{"compound": "Ti15TaO32", "space_group": "P-4m2", "method": "r2SCAN+U", "remark": "metallic, and in good metals electrons carry most of the heat", "B/G ratio": 3.11, "longitudinal acoustic velocity [km/s]": 8.14, "transverse speed of sound [km/s]": 3.86, "mean sound velocity vm [km/s]": 4.34, "Debye temperature θD [K]": 572, "theoretical minimum κL [W/mK]": 1.7}
{"compound": "CsK₂Fe₃P₄O₁₄Cl", "space_group": "#2", "method": "r2SCAN+U", "B/G ratio": 1.60, "longitudinal acoustic velocity [km/s]": 5.00, "transverse speed of sound [km/s]": 2.92, "mean sound velocity vm [km/s]": 3.24, "Debye temperature θD [K]": 391, "theoretical minimum κL [W/mK]": 0.99}
{"compound": "tungsten aluminum boride WAlB₄", "space_group": "#71", "method": "r²SCAN", "remark": "metallic, and in good metals electrons carry most of the heat", "B/G ratio": 1.64, "longitudinal acoustic velocity [km/s]": 7.66, "transverse speed of sound [km/s]": 4.44, "mean sound velocity vm [km/s]": 4.93, "Debye temperature θD [K]": 717, "theoretical minimum κL [W/mK]": 2.2}
{"compound": "Mg-Pt-Sn compound Mg₂Pt₉Sn", "space_group": "#123", "method": "r²SCAN", "remark": "metallic, and in good metals electrons carry most of the heat", "B/G ratio": 2.66, "longitudinal acoustic velocity [km/s]": 4.31, "transverse speed of sound [km/s]": 2.15, "mean sound velocity vm [km/s]": 2.42, "Debye temperature θD [K]": 288, "theoretical minimum κL [W/mK]": 0.77}
{"compound": "Sc(H₂PO₄)₃ (scandium dihydrogen phosphate)", "space_group": "#161", "method": "r²SCAN", "B/G ratio": 1.96, "longitudinal acoustic velocity [km/s]": 6.32, "transverse speed of sound [km/s]": 3.48, "mean sound velocity vm [km/s]": 3.88, "Debye temperature θD [K]": 508, "theoretical minimum κL [W/mK]": 1.4}
{"compound": "Ba-La-Zn compound BaLaZn₄", "space_group": "#191", "method": "r²SCAN", "remark": "metallic, and in good metals electrons carry most of the heat", "B/G ratio": 4.68, "longitudinal acoustic velocity [km/s]": 2.95, "transverse speed of sound [km/s]": 1.20, "mean sound velocity vm [km/s]": 1.36, "Debye temperature θD [K]": 138, "theoretical minimum κL [W/mK]": 0.35}
{"compound": "Ag-Ga-Sn compound AgGaSn₂", "space_group": "#123", "method": "r²SCAN", "remark": "metallic, and in good metals electrons carry most of the heat", "B/G ratio": 6.50, "longitudinal acoustic velocity [km/s]": 3.01, "transverse speed of sound [km/s]": 1.08, "mean sound velocity vm [km/s]": 1.22, "Debye temperature θD [K]": 129, "theoretical minimum κL [W/mK]": 0.36}
{"compound": "Sr-Ca-Ag compound SrCa₃Ag", "space_group": "#8", "method": "r²SCAN", "remark": "metallic, and in good metals electrons carry most of the heat", "B/G ratio": 2.37, "longitudinal acoustic velocity [km/s]": 3.38, "transverse speed of sound [km/s]": 1.75, "mean sound velocity vm [km/s]": 1.96, "Debye temperature θD [K]": 173, "theoretical minimum κL [W/mK]": 0.34}